An O atom (in CH3O; bonded to C, and to Si of the surface; accepting an H bond from O) of reacted Hf(OMe)4 (split into C3H9HfO3 (on O and Si) and CH3O (on Si)) on dehydrated amorphous SiO2 surface exposing strained silicon atoms and bearing 1.4 free OH groups per square nanometer (θ = 0.69 nm⁻²) was studied in HSE06 ΔSCF on r2SCAN+rVV10 geometries (remark: not checked against measurements; one small patch, and a learned potential made the glass; the surface is metastable, as it has a lower form; other products may be lower), where its O 1s BE shift (ref. O bound to C and Hf in Hf(OMe)4 vapor) equals 1.12 eV.
Ti on Hf's site next to interstitial O in HfO2 [Pca21] (in its lowest form at each charge) was studied in r2SCAN (remark: not checked against measurements), where its algebraically smallest eigenvalue of P_ij, the elastic dipole tensor, in the -2 charge state with E_F at the valence-band edge (positive if the crystal expands) equals -2.2 eV, its intermediate principal double-force moment of the defect (elastic dipole, positive = expansive), charge -2, Fermi level at the top of the valence band equals 7.1 eV and its maximum principal elastic dipole, charge -2, E_F − E_VBM = 0 (positive for expansion) equals 18.0 eV.
oxygen interstitial in melt-quenched amorphous InGaZnO4 (270 K/ps) (at a site where it rests at charge 0 as a peroxide ion, with O bonded to Zn at 1.91 Å, Ga at 2.05 Å, and O bonded to Ga at 1.98 Å, Zn at 1.99 Å) was studied in DD-PBE0 (remark: a learned potential made the glass; not checked against measurements, and a related check on crystals missed; a single hole may be bound too weakly; one site in one model), where its effective electron correlation energy (U) equals 0.00 eV.
Within optB88-vdW//rev-vdW-DF2, N2H4 adsorbed on the Mo(110) surface precovered with 2.7 × 10^14 CH2CHCH2/cm² (supercell area of 1.12 nm²) (remark: the same calculation in rev-vdW-DF2 missed its lab check on clean surfaces) is found to have a surface binding energy of the adsorbate, E_b (negative if bound) of -1.13 eV and a weakening of adsorption relative to the clean surface (positive if weaker) of 0.58 eV.